| Compound | Symmetry | System | Functional | Remark | Result |
|---|---|---|---|---|---|
| perovskite PbTiO3 with 4 Zr for Ti in 8 formula units | - | one quasi-random cell, stress-free, space group Cc, pseudocubic axes a ≤ b ≤ c | PBEsol on r2SCAN+rVV10 geometries | not checked against measurements | mean Born effective charge of Zr along a 6.02 e; mean Born effective charge of Zr along b 6.00 e; mean Born effective charge of Zr along c 6.00 e; mean Born effective charge of O along a -3.19 e; mean Born effective charge of O along b -3.09 e; mean Born effective charge of O along c -3.09 e |
| gaseous TeCl(NEtMe) | - | name: chloro(ethylmethylamido)tellurium | G0W0@ωB97X-D3(BJ)//ωB97X-D3(BJ) | not checked against measurements | binding energy of occupied level 8 (counted from the highest, with levels of like energy grouped) 13.4 eV; binding energy of occupied level 9 (counted from the highest, with levels of like energy grouped) 14.3 eV; binding energy of occupied level 10 (counted from the highest, with levels of like energy grouped) 15.3 eV; binding energy of occupied level 11 (counted from the highest, with levels of like energy grouped) 16.1 eV; binding energy of occupied level 12 (counted from the highest, with levels of like energy grouped) 16.2 eV; binding energy of occupied level 13 (counted from the highest, with levels of like energy grouped) 18.7 eV |
| MgZnO2 (Pmc21) with 6.25% of the Mg sites occupied by Mo (1.3×10²¹ cm⁻³) | - | ordered alloy, periodic array of neutral dopants, at the undoped r2SCAN lattice, site symmetry 1, no spin-orbit coupling | LAK on r2SCAN geometries | the same calculation in HSE06 missed its lab check; another form is close in energy, and other methods may prefer it | Fermi level above the valence band edge 3.884 eV; rise of the absorption edge 1.030 eV; optical effective mass of the electrons 0.569 m_e; unscreened plasma energy 1.79 eV |
| β-ZrF4(100) with one extra ZrF4 unit | - | reaction Zr* + PEt3(g) → Zr(PEt3)* at the added Zr atom (originally bonded to 6 F), cell area 1.54 nm² | HSE06-D3(BJ)//r2SCAN+rVV10 | not checked against measurements; a state may be metastable | reaction energy of the ligand's uptake -1.64 eV |
| Nb2O5 (amorphous) | - | reaction Nb-O + NH3 → Nb-NH2 + H-O of one molecule with one Nb-O bond, for one 3.39 Å Nb–O bond chosen for its low-energy transition state, attacked Nb coordinated by 5 O, leaving O by 2 Nb, Nb–O–Nb angles 113° and 134° to that bond | r2SCAN+rVV10 | a learned potential made the glass; other bonds change too; counted from a lower form of the glass | zero-point correction to the energy of the molecule beside the bond before it reacts (relative to the free gas and the empty glass) 0.15 eV |
| substitutional B on the Si sublattice with added H, close to the interface of SiO2 on Si(001) (model 2) | - | d_int = 0.6 Å (in a-SiO2, from interface #1) | r²SCAN | one site in one model; one charge is only metastable; the same calculation in HSE06 missed its lab check | transition level above valence band of Si (+2/+1) -0.22 eV; transition level above valence band of Si (+2/0) -0.99 eV; transition level above valence band of Si (+1/0) -1.76 eV |
| substitutional Cr on the Mo site with an adjacent H adatom in freestanding single-layer 2H-MoTe2 | - | - | HSE06 | the same atoms are lower as another defect; not checked against measurements | binding energy (positive if they attract) (between neutral defects) 0.80 eV |
| Si(001)–Si4O5N2 interface | - | Si atom (bonded to 3 O at 1.59 to 1.78 Å and 1 Si at 2.32 Å; 1.7 Å from the defect's centre; 0.9 Å into the amorphous Si4O5N2 from the interface) at an N vacancy (charge +1; 1.9 Å into the amorphous Si4O5N2 from the interface) in a stack | r2SCAN ΔSCF on HSE06 geometries | atoms' shifts narrowly missed their lab check; one small model of the interface; atoms move off their sites; the frozen core made Si's shifts 12% too large in test molecules; includes this model's interface dipole | core-level Si 2p binding-energy shift (relative to the mean line inside the Si without the defect) 3.39 eV |
| tantalum diboride | P6/mmm | Mn atom occupying a Ta lattice site | RPBE on r2SCAN geometries | not checked against measurements | solution energy (against bulk Mn and bulk Ta) 0.83 eV |
| vanadium mononitride | Fm-3m | under uniaxial tension along [111], all other stress components relaxed | GGA-PBEsol | the same calculation in r2SCAN missed its lab check; in r2SCAN the structure is unstable, or nearly so, even before it's strained; another distortion may set in much earlier; earlier instabilities weren't tested | ideal tensile strength (first peak of the true stress) 114.7 GPa |
| hafnium diboride | P6/mmm | N interstitial, energetically favored site, nitrogen surrounded by 2 B, supplied by NH3 decomposition giving off H2 | r²SCAN | not checked against measurements | solution energy (without zero-point energy) 4.68 eV; solution energy (with zero-point energy) 4.28 eV |
| Zn-site-doped ZnO (P63mc, [V]/([V]+[Zn]) = 6.25%, N_V = 2.6×10²¹ cm⁻³) | - | periodic dopants in charge state q = 0, undoped lattice parameters from r2SCAN, w/o SOC | r²SCAN | not checked against measurements | shift of the valence band edge on doping (aligned at the host's cores) -0.032 eV; spectral weight kept by the valence band edge 73 %; share of the valence band edge on V 0.2 %; spin splitting of the valence band edge (minority minus majority) 0.004 eV; shift of the conduction band edge on doping (aligned at the host's cores) -0.001 eV; spectral weight kept by the conduction band edge 98 % |
| rutile germanium oxide | - | Ru atom occupying a Ge lattice site, charge 0, spin 1, about D2h symmetry, nucleus: Ge with 6 O at 1.86 to 1.91 Å, 3.46 Å from the atom with the most spin, mean of 4 alike | DD-PBE0 on HSE06 geometries | - | quadrupole coupling eQVzz/h of ⁷³Ge 17.8 MHz; net spin on the atom (in its Voronoi cell) 0.003 electrons |
| antipolar orthorhombic (Pbca) ZrO2 with Mg on 6.25% of the cation sites and compensating vacancies on 3.12% of the O sites | - | clamped to the polar phase's (001) plane at +2% biaxial strain, in its own lowest orientation, one quasi-random Zr30Mg2O62 cell | r2SCAN+rVV10 | - | effective coordination number of Mg 5.6; mean bond length of Mg 2.143 Å; effective coordination number of Zr 6.6; mean bond length of Zr 2.152 Å; effective coordination number of O 3.4; mean bond length of O 2.151 Å |
| Al-vacancy defect near the interface of pseudomorphically strained Al0.25Ga0.75N on GaN(0001) | - | Al0.25Ga0.75N side of interface 2, which is the N-polar (000-1) face of GaN, 6.1 Å in, 4 N nearest neighbours | r²SCAN | one site in one model; a broken-symmetry spin state; the same calculation in HSE06 missed its lab check | effective correlation energy U (charge 0) 0.93 eV |
| alpha-quartz silicon dioxide | - | complex formed by the F interstitial and a N atom occupying an O lattice site, spin magnetic moments of 0 and 1 μB in charge states 0 and -1, respectively | HISS | a lower electronic state was found; such values missed their lab check | relaxation energy (charge 0, from the geometry of charge -1) 4.02 eV |
| orthorhombic yttrium trifluoride | Pnma | Br atom occupying a F lattice site, Wyckoff site 4c, coordinated by 3 Y and 8 F at an average distance of 2.63 Å, chemical potentials set to those of the pure elements | HSE06 | not checked against measurements | formation energy with Fermi level in mid gap 5.26 eV; most stable charge with Fermi level in mid gap 0.00 e; formation energy with Fermi level at valence band top (charge +4) -2.83 eV; formation energy with Fermi level at valence band top (charge +2) 0.18 eV; formation energy with Fermi level at valence band top (charge +1) 2.64 eV; formation energy with Fermi level at valence band top (charge 0) 5.26 eV |
| gas-phase dissociation Pt(OH)(hfac) → Pt(OH) + hfac | - | hfac: hexafluoroacetylacetonato | PBE0-D3(BJ)//ωB97X-D3(BJ) | not checked against measurements | bond dissociation energy at 0 K 3.59 eV |
| gaseous CrCp(CO) | - | name: carbonyl(cyclopentadienyl)chromium | ωB97M-V//ωB97X-D3(BJ) | not checked against measurements | adiabatic ionization energy 6.69 eV |
| reaction AlClF* → AlCl* + F* on Al-terminated D023-ZrAl3(110) | - | - | harmonic transition-state theory on optB88-vdW//rev-vdW-DF2 | the same calculation in rev-vdW-DF2 missed its lab check on barriers | log10 of the forward rate constant in s⁻¹ (200 °C) 7.5; log10 of the forward rate constant in s⁻¹ (300 °C) 8.5; log10 of the forward rate constant in s⁻¹ (400 °C) 9.2; log10 of the backward rate constant in s⁻¹ (300 °C, per site at unit coverages) 10.9 |
| second transition state in the aqueous cleavage of the In-O bond of In(OH)2(H2O)-OSi(OH)3 (a cluster model of a silicate of In) by F⁻ | - | 3 further explicit waters, etchant at 1 mol/L, a path on which the metal first binds the new group; at this point: 2 H transfers | B3LYP-D4/C-PCM | - | magnitude of the imaginary frequency 1171 cm-1 |
| amorphous InGaZnO_x (In/Ga/Zn molar ratio 1/4/1) | - | O atom (bonded to 1 In and 2 Ga; 2.52 Å from the defect) (the lower in shift of 2 such) at an O vacancy holding one H (charge -1; as H on metal; the missing O was bonded to 1 In and 2 Ga; nearest metals Ga at 1.8 Å, Ga at 2.0 Å, In at 2.5 Å, Zn at 3.3 Å and Ga at 3.4 Å) | r²SCAN | not checked against measurements; a learned potential made the glass; it may ionize in a larger cell; metals trap two of the electrons, and in HSE06 such forms are almost never as stable as charge +1; without the cell's charged background, about 0.2 eV higher per unit of positive charge; with the core hole its sign may differ | initial-state O 1s binding-energy shift (relative to its element's mean in the defect-free film) -0.04 eV; initial-state O 1s binding-energy shift (relative to the same atom without the defect) 0.14 eV |
| the aqueous cleavage of the Zr-O bond of ZrF3-OZr(OH)3 (a cluster model of ZrO2) by acid hydrolysis with H3O⁺ | - | 3 further explicit waters, etchant at 1 mol/L, hydrolysis | ωB97M-V/SMD//B3LYP-D4 | this method missed its lab check; includes the metal's uptake of water; the metal may hold too few waters; forms with a further bridge, which can be much lower, were left out | Gibbs energy of the reactant complex relative to the separated reactants (25 °C) -127.5 kJ/mol |
| HfO2:(Ba,Mo) in the polar Pca2₁ phase, on 3.12% and 3.12% of cation sites respectively | - | no applied stress, one SQS realization with cell contents Hf30BaMoO64 | LDA | - | mean static permittivity (at fixed strain) 23.4; static permittivity along the long axis a (at fixed strain) 21.1; static permittivity along b (at fixed strain) 26.0; static permittivity along the polar axis c (at fixed strain) 23.2 |